At the r²SCAN+SOC level, the point defect P(S) (site 3 of 3) in ordered PbS₀.₇₅Se₀.₂₅ (space group Cmmm, No. 65) (sublattice concentration 1/12) shows a ΔE_sub of 1.84 eV.

According to BEEF-vdW, Ni substituting for Hf in cubic Hf3N4 (space group I-43d) (1 in 12) has a ΔE_sub of 6.96 eV.

According to HSE, In substituting for Si in ThSiSe (space group I4/mmm) (1 in 10) (remark: doubtful) has a ΔE_sub of 0.54 eV.

According to SevenNet-l3i5 (machine-learned potential), the point defect S(O) (site 2 of 3) in SrTa₄O₁₁ (strontium tantalum oxide) (space group P6₃22, No. 182) (sublattice concentration 1/22) has a ΔE_sub of 4.43 eV.

According to PET-OMAD-S (machine-learned potential), the point defect Pb(Si) in thortveitite-type scandium pyrosilicate (sublattice concentration 1/6) has a ΔE_sub of 7.41 eV.

According to rev-vdW-DF2, the point defect Ba(La) in La₃Pd₄ intermetallic (space group R3̄, No. 148) (sublattice concentration 1/12) (remark: doubtful: it includes the strain energy of another functional's geometry) has a ΔE_sub of 0.84 eV.

According to rev-vdW-DF2, the point defect Sb(Se) (site 2 of 8) in Hf₂ZrSnSe₈ (hafnium zirconium tin selenide) (space group P3m1, No. 156) (sublattice concentration 1/24) (remark: doubtful: it includes the strain energy of another functional's geometry) has a ΔE_sub of 2.27 eV.

At the r²SCAN level, the point defect Ge(In) (next to 2 P and 2 Te) in AgIn₃P₂Te₂ (space group P4̄m2, No. 115) (sublattice concentration 1/12) shows a ΔE_sub of 1.53 eV.

At the GGA-PBEsol level, the point defect Sn(Sb) in ordered LaAs₀.₅Sb₀.₅ (space group R3̄m, No. 166) (sublattice concentration 1/7) shows a ΔE_sub of 1.49 eV.

According to r²SCAN+D3(BJ)-ATM+SOC, the point defect La(W) in bcc wolfram (sublattice concentration 1/32) has a ΔE_sub of 4.61 eV.

According to r²SCAN, the point defect Zr(Ti) (3-fold site) in Ti₂MoC₂Si (space group P6₃mc, No. 186) (sublattice concentration 1/16) has a ΔE_sub of 0.35 eV.

According to r²SCAN, the point defect Fe(Ni) in Nb₄NiInC₂ (niobium nickel indium carbide) (space group P6̄m2, No. 187) (sublattice concentration 1/4) has a ΔE_sub of 0.64 eV.

According to LDA, the point defect Pb(Si) (site 1 of 2) in 4H-carborundum (space group P6₃mc, No. 186) (sublattice concentration 1/36) (remark: doubtful: it includes the strain energy of another functional's geometry) has a ΔE_sub of 4.67 eV.

At the SevenNet-l3i5 (machine-learned potential) level, the point defect Hg(Li) (next to 6 Cl) in ordered LiCl₀.₇₅Br₀.₂₅ (space group Pm3̄m, No. 221) (sublattice concentration 1/16) shows a ΔE_sub of 3.56 eV.

According to GGA-PBEsol, Ni substituting for Pd in MnP-type PdSi (space group Pnma) (1 in 16) has a ΔE_sub of 0.28 eV.

At the vdW-DF3-opt1 level, the point defect Ta(Pd) in pyrite-type palladium dinitride (space group Pa3̄, No. 205) (sublattice concentration 1/16) (remark: doubtful: it includes the strain energy of another functional's geometry) shows a ΔE_sub of -0.93 eV.

At the HSE level, the point defect Ge(N) (site 3 of 3) in Y₂C₃N₆ (space group C2/m, No. 12) (sublattice concentration 1/18) shows a ΔE_sub of 5.91 eV.

At the vdW-DF2 level, Fe substituting for Pd (site 2 of 3) in RhPd3Te6 (space group R3) (1 in 12) (remark: doubtful: it includes the strain energy of another functional's geometry) shows a ΔE_sub of 0.84 eV.

According to GGA-PBEsol, Al substituting for Sn (next to 3 S and 3 Se) in Pb3Sn3S4Se2 (space group P-1) (1 in 9) has a ΔE_sub of -0.24 eV.

According to GGA-PBEsol, the point defect Cu(Ni) in Mg₂NiO₄ (magnesium nickel oxide) (space group Imma, No. 74) (sublattice concentration 1/4) has a ΔE_sub of 1.57 eV.

According to SevenNet-0 (machine-learned potential), the point defect Cu(Pt) in NbPtSi (niobium platinum silicide) (space group Pnma, No. 62) (sublattice concentration 1/8) has a ΔE_sub of 1.11 eV.

According to GGA-PBEsol, the point defect Si(Ga) (next to 3 As and 1 P) in Ga₃Al₃P₂As₄ (space group Pmm2, No. 25) (sublattice concentration 1/6) has a ΔE_sub of 1.34 eV.

According to MS0, Co substituting for Pt in La2ScPt2 (space group P4/mbm) (1 in 12) (remark: doubtful: it includes the strain energy of another functional's geometry) has a ΔE_sub of 2.59 eV.

At the SevenNet-l3i5 (machine-learned potential) level, Al substituting for Sn in Ti5Ga2Sn (space group Fmmm) (1 in 4) shows a ΔE_sub of 0.20 eV.